With vdW-DF-cx, we obtain for Y4N3 [R-3m] a net moment of 0.00 μB/atom.
Calculations on Mn₂La₂O₃Se₂ [I4/mmm] with DFT (r2SCAN) yield a net moment of 0.00 μB/atom.
Calculations on Ti₃MgLa₄O₁₂ [P1̄] with DFT (r2SCAN) yield a net moment of 0.10 μB/atom.
Calculations on SnRuMg₂ [Fm3̄m] with DFT (r2SCAN) yield a net moment of 0.00 μB/atom.
With r2SCAN+rVV10, we obtain for Ga₂Mg₂Se₅ [P3̄m1] a net moment of 0.00 μB/atom.
With DFT (r2SCAN), we obtain for DyMgAl [P-62m] (remark: 4f moments left out) a net moment of 0.00 μB/atom.
Calculations on SnCoF₆ [R3̄] with DFT (r2SCAN) yield a net moment of 0.00 μB/atom.
With HSEsol, we obtain for barium zincate (BaZnO₂) [P3₁21] a net moment of 0.00 μB/atom.
Calculations on SnSrGeO₅ [P1̄] with DFT (r2SCAN) yield a net moment of 0.00 μB/atom.
With r2SCAN+rVV10, we obtain for Ba3Sr3As2N2 [P63/mmc] a net moment of 0.00 μB/atom.
With r2SCAN+rVV10, we obtain for stannum indium sulfide (In₄SnS₈) [R3m] a net moment of 0.00 μB/atom.
With DFT (r2SCAN), we obtain for PbCd₃Ho [Cmmm] (remark: 4f moments left out) a net moment of 0.00 μB/atom.
Calculations on Li5Ba3Ag2 [P4/mbm] with DFT (r2SCAN) yield a net moment of 0.00 μB/atom.
Calculations on AlFe₁₄Ti [Cmmm] with DFT (r2SCAN) yield a net moment of 2.12 μB/atom.
Calculations on BaHo2PdO5 [P4/mbm] with DFT (r2SCAN) (remark: 4f moments left out) yield a net moment of 0.00 μB/atom.
Calculations on Hf₂Ba₃O₇ [I4/mmm] with r2SCAN+rVV10 yield a net moment of 0.00 μB/atom.
With r2SCAN+rVV10, we obtain for InSe₂ [P2₁/c] a net moment of 0.00 μB/atom.
With r2SCAN+rVV10, we obtain for PbZnBa [P6₃/mmc] a net moment of 0.00 μB/atom.
With r2SCAN+rVV10, we obtain for SnGe₂As₃ [C2/m] a net moment of 0.00 μB/atom.
Calculations on In₂Mg₂Te₅ [P3̄m1] with rev-vdW-DF2 yield a net moment of 0.00 μB/atom.
With DFT (r2SCAN), we obtain for RaSi₆N₈ [Imm2] a net moment of 0.00 μB/atom.
With r2SCAN+U, we obtain for Fe3Si2O8 [P21/c] a net moment of 0.00 μB/atom.
With DFT (r2SCAN), we obtain for NdRhCu [Pnma] (remark: 4f moments left out) a net moment of 0.00 μB/atom.
With DFT (r2SCAN), we obtain for Ti₈N₇ [Fm3̄m] a net moment of 0.00 μB/atom.